formula, symmetry, system, functional, bandgap from single-shot GW on top of HSE06 [eV], spin-conserving Eg^dir (G0W0/HSE06) [eV], splitting between majority- and minority-spin conduction band edges in HSE06-based G0W0 [eV], energy separation between spin-up and spin-down valence band maxima from one-shot GW on HSE06 [eV]
MgNi2O4, "I41/amd, No. 141", start: HSE06, G₀W₀@HSE06, 2.21, 2.58, 0.62, 0.87